Task: estimate the r2SCAN result for the Al–O complex (Al(Y)–O(i)) in C-type Y2O3 (C1 geometry, q = +2).
Answer: interatomic distance d_O–O from the defect O, averaged over 2 adjacent O atoms 1.457 Å, average Al–O bond length over 3 bonds to the defect Al 1.860 Å and total spin moment m_spin 0 μB